## monoclinic NaPF<sub>6</sub> in P2<sub>1</sub>/c
DFT (r2SCAN) results
formation enthalpy: -3.0 eV per atom

## Ni8Ga in I4/mmm
DFT (PBE) results
incompressibility: 192 GPa

## orthorhombic Sc-Co-Ga compound Sc<sub>2</sub>Co<sub>2</sub>Ga in Immm
DFT (r2SCAN) results
maximum local moment m<sub>max</sub>: 0.87 μB
net magnetization: 0.00 T
absolute spin polarisation at the Fermi level: 0.0 %
energy of the lowest non-ferromagnetic order relative to the ferromagnetic state: -4 meV per magnetic atom

## orthorhombic potassium copper oxide KCuO<sub>2</sub> in Pmmm
r2SCAN+rVV10 results
computed energy gap: 0.9 eV

## KSr2GdTe4 in I4/mmm, transition: Néel
the spins' linear response (PBE+U, then linear spin waves) results
linear-response magnon bandwidth W: 1 meV
magnon velocity v<sub>m</sub> calculated by the linear-response method: 0.8 km/s

## monoclinic potassium lanthanum bismuth telluride K<sub>2</sub>LaBiTe<sub>4</sub> in P2/m
hybrid DFT (HSE06) results
net magnetization: 0.0 μ_B/atom

## GdMn3B2 in P6/mmm
DFT (r2SCAN) results
maximum local moment m<sub>max</sub>: 7.28 μB
net magnetization: 0.03 T
absolute spin polarisation at the Fermi level: 62 %
energy of the lowest non-ferromagnetic order relative to the ferromagnetic state: -68 meV per magnetic atom

## monoclinic yttrium zirconium oxide Y<sub>2</sub>ZrO<sub>5</sub> in C2/c
DFT (r2SCAN) results
D<sub>calc</sub>: 5.30 g/cm^3
formation energy ΔE<sub>cp</sub> relative to the most competing phases: 85 meV per atom
E<sub>coh</sub>: 7.28 eV per atom

## hexagonal Be<sub>3</sub>BN<sub>3</sub> in P6<sub>3</sub>/mmc
hybrid DFT (HSE06) results
computed energy gap: 3.9 eV

## BaAuRuO5 in Cmcm
a study of an altermagnet's splitting in HSE06 (with r2SCAN's k-mesh correction) results
average altermagnetic splitting ⟨ΔE⟩ from HSE06: 0.022 eV

## monoclinic MnSO<sub>3</sub>F<sub>2</sub> in Cc
r2SCAN+U results
cell volume per atom: 14 A^3/atom

## tetragonal cadmium antimonide Cd<sub>3</sub>Sb<sub>2</sub> in P4<sub>2</sub>/nmc
r2SCAN+rVV10 results
formation enthalpy: 0.0 eV per atom
lab value: Cd3Sb2 (phase not stated): formation enthalpy -4 kcal/mol (298 K)